Calculated properties

* alpha-Si3N4 [P31c]: DFT-LDA lattice constant a 7.738 Å, lattice constant c 5.608 Å; vs lab value: a = 7.759, c = 5.613 Å (α)